First-principles data

antifluorite lithium sulfide(111) slab (Fm-3m), film 9.9 angstroms in thickness by PET-MAD-S 1.6+D3(BJ) (machine-learned potential) -> surface energy γ 0.59 J/m2